## Rb3Bi2 (space group #15)
PBEsol results
cell volume per atom: 45.0 Å³/atom

## SnSiO4 (space group Cmmm), -2% biaxial strain in the (001) plane
PBEsol results
first-shell Si bond distance (max.): 1.873 Å
ε_zz (z normal to the (001) plane): 1.460 %